Task: estimate the r²SCAN+rVV10 result for KTl2PdCl5 in Imm2.
Answer: D_calc 4.80 g/cc and cohesive energy of the solid 3.11 eV/atom

Q: What does r²SCAN+rVV10 give for Ti4Ta7C7F2 in P3m1?
A: The D_calc is 10.85 g/cc, the decomposition energy (negative if stable) is 1 meV atom⁻¹, the cohesive energy of the solid is 7.91 eV/atom and the Fermi-level density of states is 0.31 per eV per atom.

Task: estimate the r²SCAN+rVV10 result for Cu2GeTe2Se in Cc.
Answer: D_calc 6.00 g/cc, decomposition energy (negative if stable) 40 meV atom⁻¹ and cohesive energy of the solid 3.47 eV/atom

Task: estimate the r²SCAN+D4 result for Si2H5Cl3 in P21.
Answer: D_calc 1.50 g/cc and decomposition energy (negative if stable) -1 meV atom⁻¹